Calculated properties

compound & space group & system & method & remark & result & experimental value \\
\hline
orthorhombic Bi$_{2}$SrS$_{4}$ & Cmcm, orthorhombic & arsenic incorporated on the sulfur sublattice (next to 4 Bi), 1-in-16 replacement & LDA & - & net spin magnetisation per cell 0.997 μB & - \\
tetragonal ordered In$_{0.4}$Al$_{0.6}$N & I$\bar{4}$m2, tetragonal & neutral oxygen at an interstitial site, supercell size: 50 atoms & HSE & - & calculated largest spacing between adjacent energy levels near the Fermi level 2.659 eV; calculated energy gap between occupied and unoccupied states 2.659 eV & - \\
monoclinic Bi$_{5}$Sn$_{2}$Sr$_{4}$ & P2/m, monoclinic & - & GGA-PBEsol & - & volume per atom 33.6 Å3/atom & - \\
LaGe2NbO8 & I-4 & - & DSH & - & calculated largest spacing between adjacent energy levels near the Fermi level 5.112 eV; calculated energy gap between occupied and unoccupied states 5.112 eV & - \\
monoclinic ordered Hf$_{0.5}$Ti$_{0.5}$V$_{5}$ & C2/m, monoclinic & - & PET-OMAD-S (machine-learned potential) & doubtful: the cell and its end members may not have kept one structure & formation energy referenced to the Cmmm phases of TiV$_{5}$ and HfV$_{5}$ 3.133 meV per atom & - \\
magnesium aluminate spinel & Fd$\bar{3}$m, cubic & zinc incorporated on the aluminum sublattice, 1-in-16 replacement & GGA-PBEsol & - & net spin magnetisation per cell 1 μB; largest local spin magnetic moment μ$_{spin}$ 0.151 μB & - \\
La3ScO6 & Amm2 & (010) surface, 14.0 Å film & r2SCAN+D3(BJ) & doubtful: the cell's symmetry or starting geometry may have kept it from a lower structure & IP 4.74 eV & - \\
tetragonal Zn$_{3}$Au$_{2}$Nb & P4/mmm, tetragonal & (101)-oriented surface, film thickness 8.3 Å & MACE-MPA-0 (machine-learned potential) & - & surface formation energy 1.07 J m-2 & - \\
rhombohedral ordered Mg$_{0.5}$Zn$_{0.5}$HfRh$_{2}$ & R$\bar{3}$m, rhombohedral & neutral vacancy on the rhodium sublattice (next to 4 Hf, 1 Mg and 3 Zn), 32-atom supercell, referenced to the pure elements & GGA-PBEsol & - & defect formation energy 2.46 eV & - \\
rhombohedral NiFe$_{4}$ & R$\bar{3}$m, rhombohedral & - & r2SCAN+rVV10 & - & total magnetic moment per atom 2.40 μ_B/atom & Fe0.8Ni0.2 (alloy): saturation moment per atom = 2.22 μB \\
tetragonal ordered TaW$_{0.2}$Mo$_{0.8}$ & P4/mmm, tetragonal & - & r2SCAN+D3(BJ) & - & calculated E$_{gap}$ 0.00 eV & - \\
FeNi2W & P4/mmm & Mn substituting for Fe, 12.5% Mn & r²SCAN & - & cell length a 3.501 Å; length of lattice vector c 3.758 Å; ⟨d$_{NN}$⟩ (dopant site, 12-fold coordination) 2.541 Å; relative change in volume per atom 0.128 % & - \\